Simulation summary

Crystal; Symmetry; Case; Functional; Remark; Energy of formation [eV per atom]
AuZn5; F-43m; -; GGA-PBEsol; -; -0.01
SnIn2Se4; R3m; R3m order with 10% unlike pairs; rev-vdW-DF2; -; -0.47
ordered MgSnP1.5Sb0.5; C2; -; r²SCAN; -; -0.34
CdSbP; C2; -; BEEF-vdW; -; -0.01
Pb5Hg2Se2Te5; R3m; -; r²SCAN; -; -0.39
Hf4SiC3; P63/mmc; -; LDA; doubtful: it includes the strain energy of another functional's geometry; -0.96
TiPt2Se6; C2/m; -; HSE06+D3(BJ); doubtful: it includes the strain energy of another functional's geometry; -0.66
Zr2TiPd2Ni2As4; Pm; -; PET-OMat-S+D3(BJ) (machine-learned potential); -; -0.81